{"formula": "Li2CuHgSb2", "sg": "P3m1", "case": "1 + 1 superlattice", "xc": "PBE+D3(BJ)", "V/N [Å³/atom]": 20.4}
{"formula": "Al2SeS", "case": "sheet, two layers, turned 180°, Se over S", "xc": "LDA", "E_vac − E_CBM [eV]": 4.10}
{"formula": "V6NiSi", "sg": "Pm-3", "case": "1 + 1 superlattice", "xc": "PBEsol", "remark": "doubtful", "density of states within about 0.4 eV of the Fermi energy [states/eV per atom]": 1.327, "electron spin polarization in an energy window around EF [%]": 3.09}
{"formula": "TaVNbCN2", "sg": "Amm2", "case": "2 + 2 superlattice", "xc": "LDA", "density of states within about 0.4 eV of the Fermi energy [states/eV per atom]": 0.304}